| compound | space group | case | method | remark | result |
|---|---|---|---|---|---|
| reaction Ru(C2H5)(Cp)* → Ru(Cp)* + C2H5* on Ru(0001) | - | - | harmonic transition-state theory on r²SCAN+rVV10//rev-vdW-DF2 | the same calculation in rev-vdW-DF2 missed its lab check on barriers; no saddle, as the path falls straight to the products | log10(kf/s⁻¹) at 200 °C 10.8; log10(kf/s⁻¹) at 300 °C 11.1; log10(kf/s⁻¹) at 400 °C 11.4; log10 of the reverse rate coefficient in s⁻¹ per surface site at 300 °C, for unit coverages of the reacting species 5.4 |
| bare WC(0001), ending in W | - | reaction MoCl5 → MoCl4* + Cl* at a full inhibitor layer of aniline (bound by aniline → C6H6N* + ½ H2; 3.4 per nm²), at a gas pressure of 10 Pa, in a 0.88 nm² simulation cell | transition-state theory on r²SCAN+rVV10 | not checked against measurements; each molecule is taken to wait as the bound ion; from a constrained structure, not a true saddle; other bonds change too; the adsorbed precursor is ionized, so this holds only at about one per cell; the top may be a constrained point on the way into the layer; with estimated vibrations | log10 of the net rate per site in s⁻¹ at 250 °C, ignoring competing reactions 2.2; log10 of the net rate per site in s⁻¹ at 400 °C, ignoring competing reactions 3.8; log10 of the net rate per site in s⁻¹ at 550 °C, ignoring competing reactions 4.0 |
| H-terminated Si(100)-(2×1) (one H per dimer atom) after addition of 3.4 HCl per nm² | - | recoil ejection of Cl from the surface, primary knock-on atom Cl in the topmost position, 1 Cl–Si bond to the slab, directed along the normal toward vacuum, 1.18 nm² cell, 0 K | r²SCAN+rVV10 on r²SCAN geometries | the same calculation in r2SCAN missed its lab check on differences between elements' cohesive energies | frozen-geometry removal energy E_rem of neutral Cl 4.54 eV |
| clean cobalt (0001) surface | - | HfCl4 adsorbed on a full inhibitor layer of 3-hexyne (bound by hexyne → C6H9* + ½ H2; 3.4 per nm²), 1.47 nm² supercell | r²SCAN+rVV10 | not checked against measurements | ΔE_ads for the molecularly adsorbed state (negative = stable) -0.42 eV |
| Rh | Fm-3m | free-standing 0.95 nm thick (100) film, number of atomic layers: 5, T: 300 K, transport axis: [001] | r²SCAN | not checked against measurements | ballistic conductance divided by width (Gb/W) 22.8 G₀/nm; ballistic electrical conductance divided by cross-section area 1.85 ×10¹⁵ S/m²; conductance per unit cross section relative to bulk in the ballistic limit 0.780; (σ/τ)/(σ/τ)_bulk at equal constant τ 0.585 |
| CHNH* → HCN* + H* on the Si/Ti-terminated C54-TiSi2(131) surface (lattice parameters a < b < c) | - | - | r²SCAN+rVV10//rev-vdW-DF2 | the same calculation in rev-vdW-DF2 missed its lab check | ETS − EIS, with the adsorbed reactant as initial state 1.13 eV |
| methylated amorphous SiO2 as a model for SiOCH, with 2.8 Si–CH3 nm⁻² and 1.4 OH nm⁻² | - | reaction C4H12NSi* + H2 → C4H13NSi + H* at a full inhibitor layer of bis(dimethylamino)dimethylsilane (bound by SiMe2(NMe2)2 + H* → SiC4H12N* + C2H7N; 0.7 per nm²), at a gas pressure of 10 Pa, in a 1.45 nm² simulation cell | transition-state theory on optB88-vdW//r²SCAN+rVV10 | r2SCAN+rVV10 missed its lab check on layers' densities and losses; one patch of a glass that a learned potential made; the slab may have a lower form | Arrhenius activation energy of the reaction from the adsorbed state at 250 °C 2.55 eV; decadic logarithm of the rate coefficient in s⁻¹ for reaction out of the adsorbed state at 250 °C -14.9; log10 of the reverse rate constant in s⁻¹ at 250 °C -1.1; Ea,des of the gaseous product at 250 °C (Arrhenius) 0.62 eV; base-10 logarithm of the product desorption rate constant in s⁻¹ at 250 °C 11.2; log10 of the reaction probability per impingement at T = 250 °C -27.4 |
| non-crystalline In–Ga–Zn oxide with [In]:[Ga]:[Zn] = 2:1:1 | - | In atom (with a share of the trapped electrons; neighbours O at 2.18, 2.27, 2.27, 2.30 and 2.37 Å; nearest metal In at 3.07 Å; 2.76 Å from the defect) at interstitial H (charge -1; as a hydroxyl; nearest metals Ga at 2.5 Å, Ga at 2.6 Å, In at 2.8 Å, Ga at 3.1 Å and Ga at 3.1 Å) | r²SCAN | not checked against measurements; a learned potential made the glass; it may ionize in a larger cell; metals trap two of the electrons, and in HSE06 such forms are almost never as stable as charge +1; includes a lasting rearrangement of the glass; without the cell's charged background, about 0.2 eV higher per unit of positive charge; with the core hole its sign may differ | In 1s binding energy shift in the initial-state approximation, relative to the In mean in the pristine film 0.38 eV; defect-induced initial-state shift in the In 1s binding energy of the same atom 0.07 eV |